Computed values

amorphous HfO2 surface bearing 6.7 OH groups per nm², reaction O-H* + HfCp(NMe2)3 → O-Hf(C5H5)(NMe2)2* + HNMe2 (HfCp(NMe2)3 = (cyclopentadienyl)tris(dimethylamido)hafnium) at a full inhibitor layer of 1-octanethiol (bound by OctSH + OH* → C8H17S* + H2O; 4.2 per nm²), 1.19 nm² supercell / r²SCAN+rVV10 (remark: not checked against measurements; from a constrained structure, not a true saddle; one patch of a glass that a learned potential made) / ΔE‡ relative to the separated reactants 11.91 eV / activation energy Ea referenced to the adsorbed state 12.62 eV / change in transition-state energy due to the inhibitor (inhibited − uninhibited, most favorable site on each) 13.64 eV
pristine Ru(0001), reaction Ru(tmm)(CO)3 → Ru(tmm)(CO)2* + CO* (Ru(tmm)(CO)3 = tricarbonyl(trimethylenemethane)ruthenium) at a full inhibitor layer of acetone (bound by acetone → C3H5O* + ½ H2; 4.4 per nm²), less one molecule per cell,, 1.57 nm² supercell / rev-vdW-DF2//r²SCAN+rVV10 (remark: not checked against measurements; a lower path may exist; from a constrained structure, not a true saddle; the inhibitors move aside, over an unknown barrier; the top may be a constrained point on the way into the layer) / ΔE‡ relative to the separated reactants 0.24 eV / change in transition-state energy due to the inhibitor (inhibited − uninhibited, most favorable site on each) 3.58 eV
pristine Cu(100), reaction HfCp(NMe2)3 → C11H22HfN3* + H* (by C-H scission; HfCp(NMe2)3 = (cyclopentadienyl)tris(dimethylamido)hafnium), 1.01 nm² supercell / r²SCAN+rVV10 (remark: this method missed its lab check on barriers; crowded by its periodic images) / ΔE‡ relative to the separated reactants -0.69 eV
amorphous SiO2 surface bearing 4.1 OH groups per nm², reaction O-H* + HfCl4 → O-HfCl3* + HCl at a full inhibitor layer of octylphosphonic acid (bound by OctPO3H2 + OH* → PC8H18O3* + H2O; 4.1 per nm²), less one molecule per cell,, 1.45 nm² supercell / optB88-vdW//r²SCAN+rVV10 (remark: not checked against measurements; one patch of a glass that a learned potential made; the reference layer relaxed to a lower form; the slab has a lower form; the top may be a constrained point on the way into the layer) / ΔE‡ relative to the separated reactants -0.31 eV / change in transition-state energy due to the inhibitor (inhibited − uninhibited, most favorable site on each) 0.38 eV
pristine W(110), reaction [C2H6N]* + AlMe3 → Me* + [C2H6N]AlMe2 (AlMe3 = trimethylaluminium) at a full inhibitor layer of bis(dimethylamino)dimethylsilane (bound by SiMe2(NMe2)2 → SiC4H12N* + C2H6N*; 1.3 per nm²), 1.48 nm² supercell / r²SCAN+rVV10 (remark: not checked against measurements; from a constrained structure, not a true saddle; the top may be a constrained point on the way into the layer) / ΔE‡ relative to the separated reactants -0.16 eV
bare TiN(100), reaction [C3H3N2]* + Ru(EtCp)2 → EtCp* + [C3H3N2]Ru(EtCp)* (Ru(EtCp)2 = bis(ethylcyclopentadienyl)ruthenium) at a full inhibitor layer of imidazole (bound by imidazole → C3H3N2* + ½ H2; 3.9 per nm²), less one molecule per cell,, 1.78 nm² cell / r²SCAN+rVV10 (remark: not checked against measurements; a lower path may exist; from a constrained structure, not a true saddle; the constraint may raise the top) / ΔE‡ relative to the separated reactants 0.29 eV / activation energy Ea referenced to the adsorbed state 1.69 eV